MACE-MPA-0 (machine-learned potential) predicts that rhombohedral PbCs2Se2O8 (R-3m, #166) (remark: without LO-TO splitting) has a highest-frequency Γ mode without LO–TO splitting of 849 cm⁻¹.